{"compound": "trigonal MnS2O6F2 (manganese(II) fluorosulfate)", "space_group": "#147", "system": "sheet, 3 ML", "method": "HISS", "calculated VBM–CBM gap [eV]": 7.32}
{"compound": "rhombohedral CuGeAsS(11-20) surface", "space_group": "#160", "system": "slab thickness = 9.6 Å", "method": "HSE12s", "calculated VBM–CBM gap [eV]": 0.87}
{"compound": "tetragonal NiBa2N2(001) surface", "space_group": "#139", "system": "slab thickness = 12.6 Å", "method": "DFT (r2SCAN)", "calculated VBM–CBM gap [eV]": 0.71}
{"compound": "orthorhombic PdRb2Se2(100) surface", "space_group": "#71", "system": "slab thickness = 3.8 Å", "method": "hybrid DFT (HSE06)", "remark": "doubtful: the run may have ended in a false, metastable or unconverged electronic or spin state", "calculated VBM–CBM gap [eV]": 0.00}
{"compound": "CsPbTlCl6", "space_group": "P312", "system": "(11-20) surface, 14.4 Å film", "method": "hybrid DFT (HSE06)", "calculated VBM–CBM gap [eV]": 3.21}
{"compound": "monoclinic GaScO3", "space_group": "#15", "method": "DFT (r2SCAN)", "calculated VBM–CBM gap [eV]": 4.19}
{"compound": "monoclinic ZnHgMg2Se2S2", "space_group": "#5", "method": "hybrid DFT (HSE06)", "calculated VBM–CBM gap [eV]": 2.42}
{"compound": "rhombohedral CdMgS2", "space_group": "#160", "method": "hybrid DFT (HSE06)", "calculated VBM–CBM gap [eV]": 2.78}
{"compound": "monoclinic NbAlSc2O7(010) surface", "space_group": "#8", "system": "slab thickness = 8.9 Å", "method": "DFT-PBEsol", "calculated VBM–CBM gap [eV]": 3.72}
{"compound": "monoclinic Ga4Ba3Si2(110) surface", "space_group": "#12", "system": "slab thickness = 16.2 Å", "method": "hybrid DFT (HSE06)", "calculated VBM–CBM gap [eV]": 0.00}
{"compound": "V2Co2Zn", "space_group": "P4/mbm", "method": "hybrid DFT (HSE06)", "calculated VBM–CBM gap [eV]": 0.00}
{"compound": "orthorhombic CdMg2Se2Te(100) surface", "space_group": "#36", "system": "slab thickness = 13.0 Å", "method": "HSEsol", "calculated VBM–CBM gap [eV]": 2.99}
{"compound": "rhombohedral Al2Ga3N3P2(11-20) surface", "space_group": "#160", "system": "slab thickness = 5.1 Å", "method": "hybrid DFT (HSE06)", "calculated VBM–CBM gap [eV]": 1.67}
{"compound": "monoclinic Bi5Sb3S12", "space_group": "#6", "method": "HSE06+D3", "calculated VBM–CBM gap [eV]": 1.92}
{"compound": "Sc4AsTe3", "space_group": "I4/mmm", "system": "(100) surface, 5.7 Å film", "method": "HSEsol", "calculated VBM–CBM gap [eV]": 0.00}
{"compound": "orthorhombic Mo5WTa6(001) surface", "space_group": "#71", "system": "slab thickness = 13.5 Å", "method": "DFT-PBEsol", "calculated VBM–CBM gap [eV]": 0.00}